Computed values

Task: estimate the PBEsol ΔSCF on r2SCAN+rVV10 geometries result for a surface Zn atom (bonded to 3 O, and to N of the adsorbate; 0.1 Å above the adsorbate-free surface's top heavy atom; one of 2 alike) beside the adsorbed product of the step SiH2(NEt2)2 → SiH2(NEt2)* + NEt2* on bare wurtzite ZnO(10-10) (coverage 0.75 per nm²) (remark: its lab check passed, but had no case like this; the product may have lower forms).
Answer: core-level Zn 2p3/2 binding-energy shift (relative to the substrate's own line) 0.00 eV